C2InV in R3m, phosphorus-for-carbon substitution (P_C) (next to 1 In and 3 V), 25% P
functional: DFT-PBEsol
remark: doubtful: the moment doesn't fit the electron count, so bands are partly filled on this k-mesh
total spin moment per cell: 0.795 Bohr magnetons
highest spin moment of any atom: 0.658 Bohr magnetons

PbSnTa6 in Pm-3
functional: r2SCAN+rVV10
remark: doubtful: the cell and its end members may not have kept one structure
Ta3Sn–Ta3Pb mixing energy (Pm-3n endmembers as reference): -0.015 meV atom⁻¹

F8Na3Zr in Cmcm, neutral zirconium antisite on the sodium site (Zr_Na) (site 2 of 2), 24-atom cell
functional: BLYP
total spin moment per cell: 1 Bohr magnetons
highest spin moment of any atom: 0.310 Bohr magnetons

yttrium orthoaluminate in R-3c
functional: hybrid DFT (HSE06)
calculated band gap: 6.8 eV

Sn in Fm-3m
functional: DFT (r2SCAN)
remark: doubtful
electronic density of states near the Fermi level (within about 0.4 eV): 0.543 states/eV per atom

HfZr3O8 in I-42m, neutral H interstitial, 24-atom cell, from the pure elements
functional: SevenNet-l3i5 (machine-learned potential)
formation enthalpy: 1.8 eV

laitakarite (Bi4Se3) in R-3m, neutral Se vacancy (6-fold site), under +0.8% of biaxial strain in the (0001) plane, 28-atom cell
functional: PBE+D3(BJ)
average displacement of first-nearest-neighbor atoms away from the defect site: -0.107 Å
maximum host-atom displacement Δr_max: 0.142 Å

Au3PS3 in R3c
functional: DFT (r2SCAN)
remark: doubtful: it includes the strain energy of another functional's geometry
E_f: -0.1 eV per atom

(11-20)-oriented AlGaSb2 surface in R3m, 4.3 Å film
functional: DFT-PBEsol
mean NN distance: 2.609 Å
extent of the slab's atomic coordinates along the surface normal: 2.775 Å
minimum interatomic distance: 2.600 Å

Cr4MoN8W3 in P-3m1
functional: DFT-PBEsol
remark: doubtful
atomic volume: 9 Å^3/atom

(110)-oriented C2HfTi surface in P4/mmm, 4.5 Å film
functional: DFT-PBE
remark: doubtful
electron work function: 3.4 eV

AlV in P-6m2
functional: SCAN
electronic density of states near the Fermi level (within about 0.4 eV): 0.698 states/eV per atom